DFT results

BaPbMgF6 (space group Cmcm) / hybrid DFT (HSE06) (remark: doubtful: the cell and its end members may not have kept one structure) / enthalpy of mixing ΔH_mix from the I4/mmm end members Ba2MgF6 and Pb2MgF6 -19.12 meV/atom